PBEsol+DMFT predicts that CFe2 [I4/mcm, #140] has a largest lasting moment of a d shell in the paramagnet of 0.952 μB, a largest instantaneous moment of a d shell of 1.995 μB and a mass enhancement of the quasiparticles of 2.401.
PBEsol+DMFT gives Ag3NiPd [P2/m, #10] a largest lasting moment of a d shell in the paramagnet of 0.527 μB, a largest instantaneous moment of a d shell of 1.022 μB and a mass enhancement of the quasiparticles of 2.581.
PBEsol+DMFT predicts that FeO6Sr2Ta [Fm-3m, #225] (remark: not the ground state) has a largest lasting moment of a d shell in the paramagnet of 4.679 μB and a largest instantaneous moment of a d shell of 4.709 μB.
PBEsol+DMFT gives GaMoN2 [P3m1, #156] a largest lasting moment of a d shell in the paramagnet of 0.241 μB, a largest instantaneous moment of a d shell of 1.789 μB and a mass enhancement of the quasiparticles of 1.173.
PBEsol+DMFT gives C6HfMoSi4 [Pmm2, #25] a largest lasting moment of a d shell in the paramagnet of 0.097 μB, a largest instantaneous moment of a d shell of 1.722 μB and a mass enhancement of the quasiparticles of 1.076.
PBEsol+DMFT predicts that B2VW [Amm2, #38] (at 10 gigapascals) has a largest lasting moment of a d shell in the paramagnet of 0.123 μB, a largest instantaneous moment of a d shell of 1.745 μB and a mass enhancement of the quasiparticles of 1.112.
PBEsol+DMFT gives Fe3GaSi2 [P6/mmm, #191] a largest lasting moment of a d shell in the paramagnet of 1.054 μB, a largest instantaneous moment of a d shell of 1.925 μB and a mass enhancement of the quasiparticles of 2.700.
PBEsol+DMFT predicts that La2PtRuSi6 [Amm2, #38] has a largest lasting moment of a d shell in the paramagnet of 0.063 μB, a largest instantaneous moment of a d shell of 1.393 μB and a mass enhancement of the quasiparticles of 1.019.
PBEsol+DMFT gives defect chalcopyrite Ga2MnS4 ((001)-plane biaxial strain: +3%, cell clamped out of plane) a largest lasting moment of a d shell in the paramagnet of 4.805 μB and a largest instantaneous moment of a d shell of 4.826 μB.
PBEsol+DMFT gives O6PbRuTe [P312, #149] (at 5 gigapascals) a largest lasting moment of a d shell in the paramagnet of 1.658 μB and a largest instantaneous moment of a d shell of 2.033 μB.
PBEsol+DMFT gives 211 MAX phase AlCV2 (biaxially strained by -0.5% in the (11-20) plane) a largest lasting moment of a d shell in the paramagnet of 0.133 μB, a largest instantaneous moment of a d shell of 1.788 μB and a mass enhancement of the quasiparticles of 1.213.
PBEsol+DMFT gives BaRu2O6 [P-31m] a largest lasting moment of a d shell in the paramagnet of 0.726 μB, a largest instantaneous moment of a d shell of 1.826 μB and a mass enhancement of the quasiparticles of 1.814.
PBEsol+DMFT gives MoN4W3 [P-6m2, #187] a largest lasting moment of a d shell in the paramagnet of 0.131 μB, a largest instantaneous moment of a d shell of 1.712 μB and a mass enhancement of the quasiparticles of 1.041.
PBEsol+DMFT gives Al2Ti [Cmmm, #65] a largest lasting moment of a d shell in the paramagnet of 0.114 μB, a largest instantaneous moment of a d shell of 1.650 μB and a mass enhancement of the quasiparticles of 1.156.
PBEsol+DMFT predicts that GdCo2Si2 [P4/mmm] (on the lattice of GdIr2Si2) has a largest lasting moment of a d shell in the paramagnet of 0.291 μB, a largest instantaneous moment of a d shell of 1.419 μB and a mass enhancement of the quasiparticles of 1.472.
PBEsol+DMFT predicts that CuInNb4 [I422, #97] has a largest lasting moment of a d shell in the paramagnet of 0.131 μB, a largest instantaneous moment of a d shell of 1.777 μB and a mass enhancement of the quasiparticles of 1.123.
PBEsol+DMFT predicts that AlC2Ti5 [P-6m2, #187] (in the Zr5AlC2 lattice) has a largest lasting moment of a d shell in the paramagnet of 0.832 μB, a largest instantaneous moment of a d shell of 1.882 μB and a mass enhancement of the quasiparticles of 1.324.
PBEsol+DMFT gives Al2BaNi2 [C2/m, #12] (in the BaNi2Ga2 lattice) a largest lasting moment of a d shell in the paramagnet of 0.044 μB, a largest instantaneous moment of a d shell of 0.928 μB and a mass enhancement of the quasiparticles of 1.133.
PBEsol+DMFT gives Nb3Pd [Pm-3n, #223] a largest lasting moment of a d shell in the paramagnet of 0.160 μB, a largest instantaneous moment of a d shell of 1.756 μB and a mass enhancement of the quasiparticles of 1.153.
PBEsol+DMFT predicts that Cl6PbRh [R-3m, #166] (in the BaRhCl6 lattice) has a largest lasting moment of a d shell in the paramagnet of 0.595 μB and a largest instantaneous moment of a d shell of 1.385 μB.
PBEsol+DMFT gives Ti2Y [R-3m, #166] a largest lasting moment of a d shell in the paramagnet of 0.201 μB, a largest instantaneous moment of a d shell of 1.688 μB and a mass enhancement of the quasiparticles of 1.185.
PBEsol+DMFT gives TiHfSSe3 [P3m1] (at 1.5 GPa) a largest lasting moment of a d shell in the paramagnet of 0.054 μB, a largest instantaneous moment of a d shell of 1.457 μB and a mass enhancement of the quasiparticles of 1.085.
PBEsol+DMFT predicts that CoMn4PdTi6 [I4/mmm, #139] has a largest lasting moment of a d shell in the paramagnet of 0.253 μB, a largest instantaneous moment of a d shell of 1.863 μB and a mass enhancement of the quasiparticles of 1.327.
PBEsol+DMFT gives BCNi4 [P4/mmm, #123] a largest lasting moment of a d shell in the paramagnet of 0.029 μB, a largest instantaneous moment of a d shell of 1.062 μB and a mass enhancement of the quasiparticles of 1.216.
PBEsol+DMFT gives MnPt8 [I4/mmm, #139] (under +6.75% shear between [100] and [001]) a largest lasting moment of a d shell in the paramagnet of 3.956 μB and a largest instantaneous moment of a d shell of 4.063 μB.
PBEsol+DMFT gives InV3 [Pm-3n, #223] a largest lasting moment of a d shell in the paramagnet of 0.627 μB, a largest instantaneous moment of a d shell of 2.030 μB and a mass enhancement of the quasiparticles of 1.595.
PBEsol+DMFT predicts that MoP [I41md, #109] has a largest lasting moment of a d shell in the paramagnet of 0.123 μB, a largest instantaneous moment of a d shell of 1.722 μB and a mass enhancement of the quasiparticles of 1.110.
PBEsol+DMFT gives PtPd2Li [P4/mmm] a largest lasting moment of a d shell in the paramagnet of 0.058 μB, a largest instantaneous moment of a d shell of 0.716 μB and a mass enhancement of the quasiparticles of 1.070.
PBEsol+DMFT predicts that FeZr2 [I4/mcm, #140] has a largest lasting moment of a d shell in the paramagnet of 0.207 μB, a largest instantaneous moment of a d shell of 1.749 μB and a mass enhancement of the quasiparticles of 1.163.
PBEsol+DMFT predicts that AlRh2Ta [P4/mmm, #123] has a largest lasting moment of a d shell in the paramagnet of 0.025 μB, a largest instantaneous moment of a d shell of 1.187 μB and a mass enhancement of the quasiparticles of 1.041.
PBEsol+DMFT gives Ba2O9V3 [P21, #4] (+0.75% axial strain in the [001] direction) a largest lasting moment of a d shell in the paramagnet of 0.995 μB and a largest instantaneous moment of a d shell of 1.577 μB.
PBEsol+DMFT predicts that MnNbTe4 [P2/m, #10] has a largest lasting moment of a d shell in the paramagnet of 3.513 μB and a largest instantaneous moment of a d shell of 3.676 μB.